Simulation summary

| Formula | Space group | System | Functional | Remark | Result |
|---|---|---|---|---|---|
| Zn5Te4Se | P3m1 | interstitial C | r2SCAN+rVV10 | with the framework broken | binding energy of one added C atom -4.45 eV |
| Hf8C4N | R-3m | C self-interstitial | DFT (r2SCAN) | - | binding energy of one added C atom 2.70 eV; volume that one added C atom takes up 3.9 Å³; change of the cell's net moment with one C atom added 0.00 μB |
| GaTa4C2 | Cmcm | C self-interstitial | DFT (r2SCAN) | - | binding energy of one added C atom -1.83 eV; volume that one added C atom takes up 6.3 Å³; change of the cell's net moment with one C atom added 0.00 μB |
| V2SiO7 | Pa-3 | C at an interstitial site | DFT (r2SCAN) | with the framework broken | binding energy of one added C atom -3.10 eV |
| SnGaCo | F-43m | C at an interstitial site | DFT (r2SCAN) | - | binding energy of one added C atom -2.36 eV; volume that one added C atom takes up 13.7 Å³; change of the cell's net moment with one C atom added 0.00 μB |
| Ni7Ti3 | C2/m | C at an interstitial site | DFT (r2SCAN) | - | binding energy of one added C atom -0.72 eV; volume that one added C atom takes up 8.4 Å³; change of the cell's net moment with one C atom added 0.00 μB |
| HfSc4N5 | Immm | C at an interstitial site | DFT (r2SCAN) | - | binding energy of one added C atom -4.48 eV; volume that one added C atom takes up 13.0 Å³; change of the cell's net moment with one C atom added 0.00 μB |
| Ti4Ge3Si | P2_1/m | C at an interstitial site | DFT (r2SCAN) | - | binding energy of one added C atom -1.51 eV; volume that one added C atom takes up 6.7 Å³; change of the cell's net moment with one C atom added 0.00 μB |
| cassiterite (SnO2) | - | C at an interstitial site | DFT (r2SCAN) | - | binding energy of one added C atom -5.67 eV; volume that one added C atom takes up 14.8 Å³; change of the cell's net moment with one C atom added 0.00 μB |
| CrP2 | C2/m | interstitial C | DFT (r2SCAN) | - | binding energy of one added C atom -3.75 eV; volume that one added C atom takes up 13.0 Å³; change of the cell's net moment with one C atom added 0.33 μB |
| Pt3Ge4 | R-3m | interstitial C | DFT (r2SCAN) | with the framework broken | binding energy of one added C atom -2.89 eV |
| GeSiS4 | I-4 | interstitial C | DFT (r2SCAN) | with one S atom pushed out of its site, with the framework broken | binding energy of one added C atom -2.89 eV |
| Cu8Ge3 | C2/m | interstitial C | DFT (r2SCAN) | - | binding energy of one added C atom -2.87 eV; volume that one added C atom takes up 11.0 Å³; change of the cell's net moment with one C atom added 0.00 μB |
| Al2CaO4 | P2_1/c | C at an interstitial site | DFT (r2SCAN) | with one O atom pushed out of its site | binding energy of one added C atom -5.64 eV |
| NbGeSb | P4/nmm | C at an interstitial site | DFT (r2SCAN) | - | binding energy of one added C atom -2.99 eV; volume that one added C atom takes up 13.5 Å³; change of the cell's net moment with one C atom added 0.00 μB |
| In3BiTe4 | I4/mmm | C at an interstitial site | r2SCAN+rVV10 | - | binding energy of one added C atom -3.10 eV; volume that one added C atom takes up 8.0 Å³; change of the cell's net moment with one C atom added 0.00 μB |